First-principles data

crystal & symmetry & system & functional & remark & EA [eV] \\
\hline
Cd2Zn3S3Se2 & Imm2 & (100) surface, 7.9 Å film & DFT (PBEsol) & - & 4.03 \\
lanthanum lutetium oxide LaLuO$_{3}$ & P3m1 & (11$\bar{2}$0) face, 3.7 Å thick layer & AM05 & - & 0.90 \\
BiSeBr & - & neutral vacant selenium site (Va$_\text{Se}$) in a sheet, calculated in a cell of 36 atoms & mBEEF & doubtful & 5.04 \\
potassium sodium ruthenium oxide KNaRu$_{2}$O$_{6}$ & C2/c & (001) face, 13.7 Å thick layer & DFT (PBEsol) & not the ground state; doubtful: the cells may be in different spin or electronic states, so their differences needn't come from the stated change & 4.17 \\
barium aluminum tin hydride BaAlSnH & - & (11$\bar{2}$0)-oriented film, with a thickness of about 11 Å, orientation given in the ordered crystal's own axes & WC & - & 3.32 \\
CaPtH4 & Immm & (100) surface, 5.8 Å film & DFT (r2SCAN) & - & 3.36 \\
vanadium tantalum oxide VTaO$_{4}$ & P2$_{1}$/c & (010) face, 4.7 Å thick layer & DFT (PBEsol) & - & 5.07 \\
barium aluminum sulfide BaAl$_{2}$S$_{4}$ & P4/nbm & (100) face, 15.3 Å thick layer & rev-vdW-DF2 & - & 3.14 \\
LaZrSbO$_{6}$ & P312 & (11$\bar{2}$0) face, 10.8 Å thick layer & HSE12s & - & 3.29 \\
Ag2TeI6 & - & sheet & PBEsol+D3 & - & 4.37 \\
Ag$_{2}$InGaSe$_{2}$Te$_{2}$ & C2 & (100) face, 15.6 Å thick layer & SOGGA & - & 5.00 \\
YFBr2 & P63/mmc & sheet, 2 layers & N12 & - & 3.39 \\